Computed values

formula & system & method & greatest kinetic energy of any other atom (after a recoil of 6.91 eV) [eV] & greatest kinetic energy of any other atom (after a recoil of 8.29 eV) [eV] & greatest kinetic energy of any other atom (after a recoil of 9.95 eV) [eV] & greatest kinetic energy of any other atom (after a recoil of 11.9 eV) [eV] & greatest kinetic energy of any other atom (after a recoil of 13.1 eV) [eV] & greatest kinetic energy of any other atom (after a recoil of 14.3 eV) [eV] \\
\hline
molybdenum sulfide MoS$_{2}$ & S recoil, 2H polytype, bonded to 3 Mo, 150-atom cell at 0 K, at r2SCAN+rVV10's lattice, kicked along [-0.11 -0.89 1 -0.55], 104° from pointing at a bonded neighbour, on a line that passes 1.1 Å from the S atom 4.7 Å ahead & r2SCAN molecular dynamics & 1.2 & 1.3 & 0.8 & 0.8 & 1.2 & 1.6 \\